compound; space group; system; functional; remark; calculated band gap E_g [eV]; lab value
IrCoAl2; Fm-3m; +2% uniaxial strain along [111], other dimensions held; LDA; -; 0.00; -
Heusler MnFe2Si; -; -; PW91; not the ground state; 0.00; -
InCu3O2; P2; +3.6% biaxial strain in the (001) plane; GGA-PBE; -; 0.00; -
GaAl2P2As; Imm2; -; r²SCAN; -; 1.77; -
WSeTe; R3m; -; r²SCAN; -; 0.84; -
GeBi4Te7; P-3m1; -; LDA; -; 0.35; band gap 0.22 eV (0 K)
intermetallic IrAl3; R-3m; -0.8% axial strain in the [1-100] direction; r²SCAN; -; 0.00; -
PbZrO2Se; P4mm; -; AM05; -; 2.19; -
GaIn2BP4; Pm; under +4.5% shear between [010] and [001]; HSE06@PBE; -; 0.79; -
tungsten molybdenum telluride W3MoTe8; P-6m2; ε_biax = +1.5% in the (0001) plane; HSE06@PBE; -; 1.08; -
mercury(II) iodide; -; 2D sheet; HSE06@PBE; -; 2.82; -
Sb4S3Te3; Immm; -; LDA; -; 0.00; -
BiSb; Fm-3m; -; r2SCAN+SOC; -; 0.00; -
MoSTe; R3m; +2.4% biaxial strain in the (0001) plane; LDA+SOC; -; 0.22; -
Al2B2N3P; Pmm2; -; GW (G0W0@PBE); -; 1.99; -
Ga4AsSb3; Amm2; -1% axial strain in the [010] direction; GGA-PBE; -; 0.00; unstrained GaAs0.25Sb0.75 (alloy, F-43m): band gap 0.68 eV (polycrystal, 300 K, optical)
copper indium gallium oxide Cu2InGaO4; Pnnm; -; PBE0; -; 2.50; -
intermetallic ScNbSn4; I422; ε_biax = -1.5% in the (110) plane; GGA-PBEsol; -; 0.00; -
tin gallium telluride SnGa2Te4; -; 2D sheet; HSE; -; 0.00; -
InS; P-6m2; -; HSE06@PBE; -; 1.45; InS (β, orthorhombic, Pnnm): band gap 2.07 eV (indirect)
CoZnTe2; P3m1; -0.75% biaxial strain in the (11-20) plane; GGA-PBE; -; 0.00; -
scandium aluminum gallium oxide ScAl2GaO6; R3; -; B3LYP; -; 6.70; -
NaInClI; P4/mmm; -; GGA-PBEsol; -; 0.76; -
zinc germanium nitride; R3m; at a pressure of 15 GPa; mBJ; -; 0.30; ZnGeN2 (orthorhombic, Pna21) at ambient pressure: band gap 3.3 eV (direct)